## hexagonal MnPtGa
DFT-r2SCAN results
C11: 267 GPa
C12: 163 GPa
C13: 82.2 GPa
C33: 205 GPa
C44: 32.6 GPa

## Ruddlesden–Popper NaLaTiO4
DFT-r2SCAN results
K/G: 2.23
P-wave velocity VP: 6.32 km s⁻¹
transverse acoustic velocity: 3.35 km s⁻¹
mean acoustic wave velocity: 3.75 km s⁻¹
characteristic Debye temperature Θ: 472 K
amorphous limit of the lattice thermal conductivity: 1.3 W m-1 K-1